{"formula": "Mg4SiGe", "sg": "P4/mmm", "xc": "PBE+D3", "remark": "doubtful: it includes the strain energy of another functional's geometry", "ΔE_mix vs. Fm-3m Mg2Ge and Fm-3m Mg2Si [meV atom⁻¹]": 0.311}